## NH2- and NH-covered beta-phase Si3N4(0001) (6.0 and 6.0 per nm², respectively), N atom (in C4H14N3Ti; bonded to 2 H and Ti; donating an H bond to N) of the adsorbed product of the step N-Ti(NMe2)3* + NH3 → N-Ti(NH2)(NMe2)2* + HNMe2 (earlier: Ti(NMe2)4 binds at N-H and loses NMe2 as HNMe2), coverage 0.67 per nm²
PBEsol ΔSCF on r2SCAN+rVV10 geometries results
remark: its lab check passed, but had no case like this; the product may have lower forms
nitrogen 1s ionisation energy referred to the adsorbate-free surface's vacuum level after calibration against a single measured line: 401.65 eV
N 1s core-level shift with respect to the substrate line: 1.09 eV

## Ru(0001) surface with a 1/4 ML p(2×2) oxygen adlayer in hcp hollow sites, N atom (in C2H6NSi; bonded to 2 C and Si) of reacted SiH3(NMe2) (split into C2H7NSi (on Ru) and 2 × H (on Ru)), coverage 0.99 per nm²
r2SCAN ΔSCF on r2SCAN+rVV10 geometries results
remark: its lab check passed, but had no case like this; other products may be lower
N 1s core-level binding energy (CLBE, Fermi-level reference, aligned to one measured peak): 398.61 eV

## silanol-terminated SiO2 (α-cristobalite, (101) face) with 4.9 single ≡Si–OH sites per nm², N atom (in a molecule with no bond to the surface; bonded to 2 C; accepting an H bond from O) of intact adsorbed pyridine, coverage 0.61 per nm²
PBEsol ΔSCF on r2SCAN+rVV10 geometries results
remark: its lab check passed, but had no case like this
nitrogen 1s ionisation energy referred to the adsorbate-free surface's vacuum level after calibration against a single measured line: 405.13 eV

## clean Si(100)-p(2×2) surface with asymmetric dimers, N atom (bonded to H and 2 C, and to Si of the surface) of intact adsorbed HNEt2, coverage 0.85 per nm²
r2SCAN ΔSCF on r2SCAN+rVV10 geometries results
nitrogen 1s ionisation energy referred to the adsorbate-free surface's vacuum level after calibration against a single measured line: 406.05 eV

## bare TiN (100) substrate, surface N atom (bonded to 5 Ti, and to Mo of the adsorbate; 0.1 Å below the adsorbate-free surface's top heavy atom) beside intact adsorbed MoO2Cl2, coverage 0.86 per nm²
PBEsol ΔSCF on r2SCAN+rVV10 geometries results
remark: its lab check passed, but had no case like this
N 1s core-level binding energy (CLBE, Fermi-level reference, aligned to one measured peak): 398.09 eV
N 1s core-level shift with respect to the substrate line: 0.66 eV

## pristine Ir(111), N atom (bonded to 2 H, and to 2 Ir of the surface) of intact adsorbed NH2, coverage 0.98 per nm²
r2SCAN ΔSCF on r2SCAN+rVV10 geometries results
N 1s core-level binding energy (CLBE, Fermi-level reference, aligned to one measured peak): 398.40 eV

## hydroxylated monoclinic HfO2(-111), with 2.3 terminal OH and 2.3 bridging OH per nm², N atom (bonded to N and C; accepting an H bond from O) of intact adsorbed benzotriazole, coverage 0.76 per nm²
r2SCAN ΔSCF on r2SCAN+rVV10 geometries results
remark: its lab check passed, but had no case like this
nitrogen 1s ionisation energy referred to the adsorbate-free surface's vacuum level after calibration against a single measured line: 404.90 eV

## stack of HfO2 (monoclinic, (010) orientation) between TiN(001) electrodes with its oxygen content raised by 7.5 atoms/nm², mean line of the regular N atoms inside the electrode in a stack
LAK ΔSCF on r2SCAN geometries results
remark: one small model of the interface
N 1s core-electron binding energy (CEBE) from the Fermi level, with one-line calibration to experiment: 397.00 eV

## NH2/H-terminated AlN(10-10) (one NH2 on each top-layer Al, one H on each top-layer N), surface N atom (bonded to 3 Al, and to Al of the adsorbate; 1.7 Å below the adsorbate-free surface's top heavy atom) beside the adsorbed product of the step N-AlMe2* + NH3 → N-AlMe(NH2)* + CH4 (earlier: AlMe3 monomer binds at N-H and loses Me as CH4), coverage 1.08 per nm²
PBEsol ΔSCF on r2SCAN+rVV10 geometries results
remark: its lab check passed, but had no case like this; the product may have lower forms
nitrogen 1s ionisation energy referred to the adsorbate-free surface's vacuum level after calibration against a single measured line: 401.02 eV
N 1s core-level shift with respect to the substrate line: 0.08 eV